Calculated properties

Task: estimate the DFT (LDA) result for Mg2SnZrS2O4 (space group I4/m).
Answer: mh* (harmonic average over directions) 1.181 mₑ

Task: estimate the DFT (r2SCAN) result for rock-salt AgCl (space group Fm-3m) (+2.4% (111) biaxial strain, out-of-plane dimension fixed) (remark: doubtful).
Answer: mh* (harmonic average over directions) 0.749 mₑ

Task: estimate the hybrid DFT (HSE06) result for LaAlH6 (space group R-3m) (+1% (0001) biaxial strain, out-of-plane dimension fixed).
Answer: calculated Eg 3.4 eV

Task: estimate the DFT (PBEsol) result for Pt2NiPdGe2Si2 (space group Pm).
Answer: D(E) averaged from about 0.2 eV below to about 0.2 eV above EF 0.293 states/eV per atom

Task: estimate the DFT (PBE) result for BaSrZrSnO6 (space group P4/nmm) (remark: doubtful: it includes the strain energy of another functional's geometry).
Answer: heat of formation -2.8 eV atom⁻¹

Q: What does DFT (PBE) give for HfTiGe2 (space group Pmma) (+0.75% isotropic strain within the (001) plane)?
A: The volume per atom is 18 Å^3/atom.

Q: What does DFT (LDA) give for Pb3Hg3Zn2Se8 (space group Cmm2)?
A: The mh* (harmonic average over directions) is 0.597 mₑ.

Q: What does DFT (PBE) give for PbHgSeTe (space group R3m) (remark: doubtful)?
A: The D(E) averaged from about 0.2 eV below to about 0.2 eV above EF is 0.218 states/eV per atom.